Relaxed structures from a DFT study of Se on Ge's site at the 30° Shockley partial in Ge (Fd-3m)

They can include metastable forms and reference structures, such as a clean host or a free molecule. Learned potentials proposed many of the starting structures, and made any amorphous part.

The defect in the perfect supercell (Ge575Se, charge -2), relaxed in r2SCAN:
576
Lattice="20.8635 -19.6703 0 20.8635 19.6703 0 0 0 16.0607" pbc="T T T"
Ge 20.864 -17.21 0.001
Ge 23.181 -16.391 0.002
Ge 16.227 -13.931 0.002
Ge 23.181 -13.933 0.001
Ge 18.544 -13.112 0.002
Ge 25.498 -13.114 0.002
Ge 11.591 -10.654 0
Ge 18.545 -10.654 0.001
Ge 25.498 -10.655 0.002
Ge 13.908 -9.834 0.002
Ge 20.862 -9.835 0.002
Ge 27.816 -9.833 0.003
Ge 13.91 -7.377 0
Ge 20.862 -7.377 0
Ge 27.796 -7.375 0.013
Ge 9.273 -6.556 0.001
Ge 16.226 -6.557 0.002
Ge 23.178 -6.556 0.004
Ge 30.106 -6.549 0.029
Ge 9.274 -4.098 0
Ge 16.227 -4.099 0.001
Ge 23.18 -4.098 0.001
Ge 30.128 -4.092 0.001
Ge 37.095 -4.092 0.005
Ge 4.637 -3.278 0.001
Ge 11.591 -3.278 0.001
Ge 18.545 -3.28 0.002
Ge 25.497 -3.276 0.004
Ge 32.438 -3.25 0.028
Ge 4.637 -0.82 0
Ge 11.592 -0.821 0
Ge 18.546 -0.822 0
Ge 25.498 -0.818 0.002
Ge 32.445 -0.797 0.014
Ge 39.411 -0.816 0.001
Ge 0.001 0.002 0.001
Ge 6.954 -0.001 0.002
Ge 13.909 -0.001 0.001
Ge 20.863 0 0.002
Ge 27.815 0.003 0.004
Ge 34.77 0.003 0.003
Ge 6.954 2.457 0
Ge 13.91 2.457 0
Ge 20.864 2.457 0
Ge 27.818 2.461 0
Ge 34.772 2.461 0.001
Ge 9.272 3.276 0.001
Ge 16.228 3.275 0
Ge 23.181 3.279 0.002
Ge 30.134 3.283 0.004
Ge 37.09 3.281 0.003
Ge 9.271 5.732 0.001
Ge 16.23 5.731 0
Ge 23.182 5.737 0
Ge 30.135 5.74 0.001
Ge 11.589 6.55 0.003
Ge 18.547 6.555 0.001
Ge 25.499 6.559 0.001
Ge 32.453 6.559 0.002
Ge 11.587 9.008 0.006
Ge 18.549 9.013 0.002
Ge 25.501 9.016 0
Ge 13.912 9.804 0.003
Ge 20.866 9.835 0.001
Ge 27.817 9.838 0.002
Ge 20.869 12.293 0
Ge 27.819 12.295 0
Ge 16.255 13.121 0.003
Ge 23.185 13.114 0
Ge 23.183 15.572 0
Ge 18.55 16.396 0.003
Ge 13.985 12.238 0.131
Ge 19.703 -16.391 2.01
Ge 19.704 -13.933 2.009
Ge 26.658 -13.934 2.009
Ge 15.067 -13.111 2.01
Ge 22.021 -13.113 2.01
Ge 15.068 -10.654 2.009
Ge 22.021 -10.656 2.009
Ge 28.973 -10.657 2.009
Ge 10.431 -9.834 2.009
Ge 17.385 -9.834 2.01
Ge 24.337 -9.834 2.011
Ge 10.434 -7.376 2.007
Ge 17.385 -7.377 2.009
Ge 24.326 -7.377 2.016
Ge 31.291 -7.383 2.013
Ge 12.75 -6.556 2.008
Ge 19.703 -6.558 2.009
Ge 26.638 -6.554 2.021
Ge 33.603 -6.55 2.03
Ge 5.796 -4.097 2.008
Ge 12.751 -4.099 2.007
Ge 19.705 -4.101 2.007
Ge 26.654 -4.096 2.012
Ge 33.618 -4.091 2.013
Ge 8.114 -3.278 2.009
Ge 15.067 -3.279 2.009
Ge 22.021 -3.278 2.01
Ge 28.971 -3.273 2.013
Ge 35.935 -3.272 2.013
Ge 1.161 -0.819 2.008
Ge 8.114 -0.821 2.008
Ge 15.069 -0.821 2.008
Ge 22.022 -0.821 2.009
Ge 28.973 -0.815 2.012
Ge 35.932 -0.815 2.009
Ge 3.478 0.001 2.009
Ge 10.432 -0.001 2.009
Ge 17.386 -0.002 2.008
Ge 24.338 0.001 2.011
Ge 31.285 0.02 2.023
Ge 38.25 0.002 2.01
Ge 3.478 2.459 2.008
Ge 10.433 2.456 2.008
Ge 17.388 2.456 2.007
Ge 24.341 2.459 2.008
Ge 31.29 2.473 2.017
Ge 38.25 2.46 2.009
Ge 5.795 3.278 2.009
Ge 12.75 3.276 2.009
Ge 19.704 3.278 2.009
Ge 26.658 3.28 2.009
Ge 33.611 3.282 2.01
Ge 12.752 5.732 2.01
Ge 19.706 5.736 2.008
Ge 26.659 5.738 2.008
Ge 33.613 5.739 2.009
Ge 15.072 6.544 2.013
Ge 8.112 6.555 2.009
Ge 22.022 6.557 2.009
Ge 28.976 6.56 2.01
Ge 15.072 9.003 2.014
Ge 22.024 9.015 2.008
Ge 28.978 9.017 2.008
Ge 10.428 9.83 2.013
Ge 17.385 9.836 2.007
Ge 24.341 9.837 2.009
Ge 17.398 12.294 2.013
Ge 24.343 12.294 2.007
Ge 19.717 13.114 2.013
Ge 26.66 13.116 2.009
Ge 19.709 15.573 2.009
Ge 22.025 16.393 2.009
Ge 20.864 -17.212 4.016
Ge 23.181 -16.392 4.017
Ge 16.227 -13.933 4.016
Ge 23.181 -13.934 4.016
Ge 18.543 -13.113 4.018
Ge 25.498 -13.113 4.018
Ge 11.591 -10.654 4.016
Ge 18.544 -10.655 4.016
Ge 25.497 -10.656 4.016
Ge 13.908 -9.834 4.017
Ge 20.861 -9.835 4.017
Ge 27.814 -9.834 4.018
Ge 13.908 -7.376 4.015
Ge 20.856 -7.377 4.019
Ge 27.813 -7.376 4.017
Ge 9.275 -6.556 4.015
Ge 16.224 -6.556 4.016
Ge 23.17 -6.556 4.023
Ge 30.131 -6.556 4.021
Ge 9.274 -4.098 4.015
Ge 16.227 -4.099 4.016
Ge 23.18 -4.098 4.017
Ge 30.135 -4.098 4.016
Ge 37.093 -4.098 4.018
Ge 4.637 -3.277 4.017
Ge 11.591 -3.279 4.016
Ge 18.545 -3.281 4.015
Ge 25.496 -3.275 4.02
Ge 32.451 -3.274 4.02
Ge 4.638 -0.819 4.015
Ge 11.592 -0.821 4.015
Ge 18.546 -0.824 4.013
Ge 25.497 -0.817 4.019
Ge 32.452 -0.815 4.018
Ge 39.409 -0.819 4.016
Ge 0 0.001 4.016
Ge 6.955 0.001 4.017
Ge 13.909 -0.002 4.017
Ge 20.862 0 4.017
Ge 27.814 0.003 4.02
Ge 34.77 0.004 4.018
Ge 6.955 2.458 4.016
Ge 13.911 2.456 4.016
Ge 20.864 2.458 4.015
Ge 27.817 2.461 4.016
Ge 34.772 2.461 4.016
Ge 9.273 3.278 4.016
Ge 16.23 3.27 4.019
Ge 23.181 3.279 4.016
Ge 30.131 3.29 4.023
Ge 37.089 3.28 4.018
Ge 9.273 5.736 4.016
Ge 16.231 5.727 4.019
Ge 23.183 5.737 4.015
Ge 30.133 5.746 4.02
Ge 11.591 6.555 4.017
Ge 18.545 6.556 4.017
Ge 25.5 6.559 4.016
Ge 32.452 6.56 4.017
Ge 11.592 9.013 4.018
Ge 18.546 9.015 4.014
Ge 25.501 9.016 4.015
Ge 13.908 9.836 4.015
Ge 20.864 9.836 4.017
Ge 27.818 9.838 4.016
Ge 13.909 12.294 4.021
Ge 20.873 12.294 4.019
Ge 27.823 12.295 4.013
Ge 16.226 13.114 4.015
Ge 23.189 13.115 4.019
Ge 23.184 15.573 4.016
Ge 18.547 16.393 4.017
Ge 19.703 -16.391 6.025
Ge 19.704 -13.933 6.024
Ge 26.659 -13.933 6.024
Ge 15.066 -13.112 6.025
Ge 22.021 -13.113 6.024
Ge 15.068 -10.655 6.023
Ge 22.021 -10.655 6.023
Ge 28.976 -10.655 6.023
Ge 10.431 -9.833 6.024
Ge 17.384 -9.835 6.025
Ge 24.338 -9.835 6.025
Ge 31.292 -9.834 6.025
Ge 10.432 -7.376 6.023
Ge 17.38 -7.377 6.024
Ge 24.338 -7.377 6.024
Ge 31.293 -7.376 6.025
Ge 12.749 -6.556 6.024
Ge 19.695 -6.557 6.026
Ge 26.656 -6.556 6.026
Ge 33.61 -6.554 6.025
Ge 5.798 -4.098 6.023
Ge 12.75 -4.099 6.023
Ge 19.703 -4.1 6.023
Ge 26.658 -4.098 6.024
Ge 33.612 -4.096 6.026
Ge 8.114 -3.278 6.024
Ge 15.067 -3.279 6.024
Ge 22.02 -3.277 6.025
Ge 28.975 -3.277 6.025
Ge 35.93 -3.275 6.025
Ge 1.161 -0.819 6.023
Ge 8.115 -0.82 6.023
Ge 15.069 -0.822 6.024
Ge 22.02 -0.82 6.024
Ge 28.976 -0.819 6.024
Ge 35.931 -0.818 6.023
Ge 3.478 0.001 6.024
Ge 10.432 0 6.024
Ge 17.389 -0.009 6.023
Ge 24.336 0.003 6.026
Ge 31.293 0.003 6.026
Ge 38.248 0.001 6.025
Ge 17.391 2.446 6.021
Ge 3.478 2.459 6.023
Ge 10.433 2.458 6.023
Ge 24.34 2.461 6.024
Ge 31.294 2.461 6.024
Ge 38.249 2.459 6.024
Ge 5.795 3.279 6.025
Ge 12.75 3.277 6.024
Ge 19.704 3.277 6.023
Ge 26.657 3.282 6.024
Ge 33.611 3.281 6.025
Ge 12.751 5.734 6.023
Ge 19.706 5.735 6.022
Ge 26.659 5.739 6.023
Ge 33.612 5.739 6.024
Ge 8.113 6.557 6.025
Ge 15.069 6.554 6.024
Ge 22.023 6.556 6.024
Ge 28.973 6.566 6.026
Ge 15.069 9.013 6.022
Ge 22.025 9.014 6.022
Ge 28.976 9.022 6.024
Ge 17.386 9.836 6.023
Ge 24.342 9.837 6.023
Ge 17.389 12.294 6.022
Ge 24.353 12.294 6.021
Ge 19.708 13.114 6.024
Ge 26.667 13.115 6.022
Ge 19.707 15.572 6.023
Ge 22.024 16.393 6.024
Ge 20.865 -17.211 8.031
Ge 23.182 -16.39 8.032
Ge 16.226 -13.933 8.031
Ge 23.182 -13.933 8.031
Ge 18.544 -13.113 8.032
Ge 25.499 -13.113 8.033
Ge 11.591 -10.654 8.031
Ge 18.544 -10.655 8.031
Ge 25.498 -10.655 8.031
Ge 13.908 -9.834 8.032
Ge 20.861 -9.835 8.032
Ge 27.815 -9.834 8.032
Ge 13.908 -7.377 8.032
Ge 20.857 -7.377 8.029
Ge 27.814 -7.376 8.032
Ge 9.274 -6.556 8.033
Ge 16.224 -6.557 8.034
Ge 23.172 -6.556 8.029
Ge 30.132 -6.555 8.033
Ge 9.273 -4.099 8.031
Ge 16.227 -4.099 8.031
Ge 23.18 -4.098 8.03
Ge 30.135 -4.097 8.032
Ge 37.094 -4.098 8.027
Ge 4.638 -3.277 8.032
Ge 11.591 -3.279 8.031
Ge 18.544 -3.281 8.033
Ge 25.497 -3.276 8.031
Ge 32.452 -3.275 8.033
Ge 4.638 -0.82 8.03
Ge 11.592 -0.822 8.03
Ge 18.546 -0.824 8.032
Ge 25.497 -0.818 8.03
Ge 32.452 -0.815 8.033
Ge 39.41 -0.818 8.03
Ge 0.001 0.002 8.032
Ge 6.955 0 8.031
Ge 13.909 -0.002 8.032
Ge 20.861 0 8.033
Ge 27.814 0.003 8.031
Ge 34.77 0.003 8.032
Ge 6.956 2.458 8.031
Ge 13.911 2.455 8.029
Ge 20.864 2.458 8.03
Ge 27.817 2.461 8.03
Ge 34.772 2.461 8.031
Ge 9.273 3.277 8.031
Ge 16.231 3.267 8.026
Ge 23.18 3.28 8.033
Ge 30.132 3.287 8.03
Ge 37.089 3.28 8.033
Ge 9.273 5.735 8.03
Ge 16.233 5.723 8.024
Ge 23.182 5.737 8.031
Ge 30.134 5.744 8.029
Ge 11.59 6.554 8.032
Ge 18.546 6.555 8.03
Ge 25.499 6.559 8.032
Ge 32.452 6.559 8.032
Ge 11.593 9.012 8.027
Ge 18.548 9.014 8.028
Ge 25.5 9.016 8.03
Ge 13.909 9.835 8.031
Ge 20.865 9.836 8.03
Ge 27.817 9.839 8.033
Ge 13.91 12.293 8.023
Ge 20.878 12.294 8.024
Ge 27.821 12.296 8.032
Ge 16.227 13.114 8.031
Ge 23.193 13.115 8.026
Ge 23.185 15.572 8.029
Ge 18.548 16.394 8.032
Ge 19.704 -16.391 10.04
Ge 19.704 -13.933 10.039
Ge 26.659 -13.934 10.039
Ge 15.067 -13.112 10.04
Ge 22.021 -13.113 10.04
Ge 15.068 -10.654 10.039
Ge 22.022 -10.655 10.039
Ge 28.974 -10.657 10.038
Ge 10.431 -9.834 10.04
Ge 17.385 -9.834 10.04
Ge 24.338 -9.834 10.04
Ge 10.433 -7.376 10.039
Ge 17.385 -7.377 10.039
Ge 24.329 -7.376 10.035
Ge 31.295 -7.383 10.036
Ge 12.749 -6.556 10.04
Ge 19.702 -6.558 10.04
Ge 26.643 -6.555 10.034
Ge 33.61 -6.554 10.019
Ge 5.796 -4.097 10.039
Ge 12.75 -4.099 10.038
Ge 19.704 -4.1 10.039
Ge 26.654 -4.097 10.038
Ge 33.62 -4.095 10.037
Ge 8.113 -3.278 10.039
Ge 15.067 -3.278 10.04
Ge 22.021 -3.278 10.04
Ge 28.971 -3.274 10.038
Ge 35.935 -3.273 10.034
Ge 1.162 -0.819 10.037
Ge 8.114 -0.821 10.038
Ge 15.068 -0.821 10.039
Ge 22.022 -0.82 10.039
Ge 28.974 -0.815 10.037
Ge 35.932 -0.815 10.038
Ge 3.478 0.002 10.038
Ge 10.432 -0.002 10.038
Ge 17.386 -0.002 10.04
Ge 24.339 0.001 10.04
Ge 31.288 0.015 10.034
Ge 38.251 0.002 10.039
Ge 3.478 2.459 10.038
Ge 10.434 2.455 10.037
Ge 17.388 2.455 10.037
Ge 24.34 2.459 10.039
Ge 31.29 2.47 10.035
Ge 38.25 2.46 10.039
Ge 5.795 3.279 10.039
Ge 12.75 3.276 10.038
Ge 19.704 3.278 10.039
Ge 26.657 3.28 10.039
Ge 33.611 3.281 10.04
Ge 12.752 5.732 10.037
Ge 19.706 5.735 10.037
Ge 26.659 5.738 10.038
Ge 33.613 5.739 10.039
Ge 15.074 6.539 10.029
Ge 8.113 6.555 10.039
Ge 22.022 6.558 10.039
Ge 28.976 6.56 10.04
Ge 15.076 8.996 10.025
Ge 22.024 9.015 10.037
Ge 28.977 9.017 10.039
Ge 10.429 9.83 10.034
Ge 17.387 9.835 10.037
Ge 24.341 9.837 10.038
Ge 17.406 12.292 10.025
Ge 24.344 12.294 10.037
Ge 19.721 13.114 10.029
Ge 26.66 13.116 10.04
Ge 19.709 15.572 10.037
Ge 22.025 16.393 10.038
Ge 13.992 12.234 11.921
Ge 20.864 -17.211 12.046
Ge 23.182 -16.392 12.047
Ge 16.227 -13.932 12.046
Ge 23.181 -13.933 12.046
Ge 18.545 -13.112 12.048
Ge 25.499 -13.114 12.048
Ge 11.591 -10.654 12.046
Ge 18.545 -10.655 12.047
Ge 25.499 -10.655 12.046
Ge 13.908 -9.834 12.047
Ge 20.863 -9.835 12.048
Ge 27.817 -9.834 12.048
Ge 13.909 -7.376 12.046
Ge 20.862 -7.377 12.047
Ge 27.803 -7.376 12.04
Ge 9.273 -6.556 12.047
Ge 16.226 -6.557 12.048
Ge 23.178 -6.556 12.048
Ge 30.114 -6.552 12.03
Ge 9.273 -4.098 12.046
Ge 16.227 -4.099 12.046
Ge 23.18 -4.098 12.046
Ge 30.13 -4.093 12.047
Ge 37.094 -4.095 12.038
Ge 4.637 -3.277 12.047
Ge 11.59 -3.278 12.047
Ge 18.544 -3.28 12.047
Ge 25.496 -3.276 12.047
Ge 32.443 -3.257 12.03
Ge 4.637 -0.819 12.045
Ge 11.591 -0.821 12.045
Ge 18.546 -0.822 12.046
Ge 25.498 -0.819 12.047
Ge 32.448 -0.804 12.041
Ge 39.412 -0.817 12.045
Ge 0.002 0.001 12.046
Ge 6.954 0 12.047
Ge 13.908 -0.001 12.048
Ge 20.862 0 12.047
Ge 27.815 0.003 12.047
Ge 34.771 0.002 12.047
Ge 6.955 2.457 12.046
Ge 13.91 2.456 12.045
Ge 20.864 2.458 12.045
Ge 27.817 2.461 12.046
Ge 34.773 2.46 12.046
Ge 9.273 3.276 12.045
Ge 16.228 3.274 12.046
Ge 23.181 3.279 12.047
Ge 30.133 3.283 12.048
Ge 37.091 3.281 12.048
Ge 9.272 5.733 12.045
Ge 16.23 5.731 12.043
Ge 23.182 5.737 12.046
Ge 30.135 5.74 12.047
Ge 11.591 6.552 12.046
Ge 18.546 6.554 12.046
Ge 25.499 6.559 12.047
Ge 32.453 6.558 12.048
Ge 11.589 9.011 12.038
Ge 18.55 9.012 12.041
Ge 25.501 9.017 12.045
Ge 13.917 9.8 12.034
Ge 20.866 9.836 12.046
Ge 27.817 9.837 12.047
Ge 20.869 12.294 12.043
Ge 27.82 12.295 12.046
Ge 16.262 13.118 12.034
Ge 23.185 13.115 12.046
Ge 23.183 15.572 12.045
Ge 18.55 16.394 12.046
Ge 15.079 9.007 14.05
Ge 17.397 12.286 14.05
Ge 19.708 -16.385 14.055
Ge 19.707 -13.929 14.054
Ge 26.653 -13.942 14.055
Ge 15.067 -13.112 14.055
Ge 22.024 -13.11 14.055
Ge 15.068 -10.655 14.054
Ge 22.024 -10.653 14.054
Ge 28.967 -10.667 14.055
Ge 10.431 -9.834 14.055
Ge 17.385 -9.835 14.055
Ge 24.341 -9.833 14.055
Ge 10.432 -7.376 14.054
Ge 17.385 -7.377 14.054
Ge 24.339 -7.375 14.055
Ge 31.129 -7.432 14.064
Ge 12.749 -6.556 14.055
Ge 19.702 -6.557 14.055
Ge 26.657 -6.555 14.057
Se 33.602 -6.549 14.066
Ge 5.797 -4.098 14.053
Ge 12.75 -4.099 14.053
Ge 19.704 -4.1 14.054
Ge 26.655 -4.097 14.055
Ge 33.61 -3.923 14.063
Ge 8.114 -3.278 14.055
Ge 15.068 -3.279 14.055
Ge 22.02 -3.278 14.056
Ge 28.97 -3.273 14.054
Ge 35.954 -3.259 14.054
Ge 1.159 -0.821 14.053
Ge 8.114 -0.82 14.053
Ge 15.069 -0.821 14.054
Ge 22.022 -0.82 14.054
Ge 28.975 -0.815 14.055
Ge 35.939 -0.805 14.055
Ge 3.475 -0.002 14.054
Ge 10.432 0 14.054
Ge 17.387 -0.003 14.054
Ge 24.339 0.001 14.056
Ge 31.293 0.004 14.057
Ge 38.258 0.013 14.054
Ge 3.475 2.454 14.054
Ge 10.433 2.457 14.053
Ge 17.388 2.454 14.052
Ge 24.34 2.459 14.054
Ge 31.294 2.462 14.055
Ge 38.256 2.468 14.055
Ge 5.791 3.272 14.055
Ge 12.75 3.276 14.054
Ge 19.704 3.277 14.054
Ge 26.657 3.281 14.055
Ge 33.612 3.28 14.055
Ge 12.75 5.734 14.054
Ge 19.706 5.735 14.052
Ge 26.659 5.739 14.053
Ge 33.613 5.738 14.054
Ge 8.105 6.544 14.054
Ge 15.07 6.549 14.054
Ge 22.022 6.557 14.054
Ge 28.975 6.561 14.056
Ge 22.025 9.015 14.053
Ge 28.977 9.018 14.054
Ge 10.422 9.808 14.054
Ge 17.395 9.829 14.052
Ge 24.342 9.837 14.054
Ge 24.345 12.294 14.052
Ge 19.711 13.114 14.054
Ge 26.661 13.115 14.054
Ge 19.706 15.572 14.054
Ge 22.023 16.392 14.054
